Calculated properties

thermal ALD of Co on Co(0001) from Co(CO)3(NO), then O2, then CH3OH, doses: 10 Pa for 2 s then 100 Pa for 10 s then 100 Pa for 10 s, with 5 s purges by a mean-field microkinetic model on r2SCAN+rVV10//rev-vdW-DF2 (worse than guessing on published processes) (remark: this model missed its lab check; the model has no sink for the precursor's carbon, so any that stays limits growth; unlimited, CVD-like growth from an endless supply of gas, with solid C favoured) -> net Co atom uptake per ALD cycle at 300 °C 2000 atoms/nm²
thermal-mode ALD of CoSi₂, step 1 Co(CO)₃(NO), step 2 SiH₃CH₃, on the CoSi₂(110) growth surface with both Co and Si in the terminating layer, doses: 10 Pa for 2 s then 100 Pa for 10 s, with 5 s purges by a mean-field microkinetic model on rev-vdW-DF2 (worse than guessing on published processes) (remark: this model missed its lab check; the model has no sink for the precursor's carbon, so any that stays limits growth; saturation is unsure, as dense layers rebuild the surface; no growth of CoSi2, with solid C favoured; that may be false, as this functional puts deposition too far uphill) -> net Co atom uptake per ALD cycle at 200 °C 0.00 atoms/nm², net Si atom uptake per ALD cycle at 200 °C 0.00 atoms/nm², net Co atom uptake per ALD cycle at 400 °C 0.00 atoms/nm², net Si atom uptake per ALD cycle at 400 °C 0.00 atoms/nm²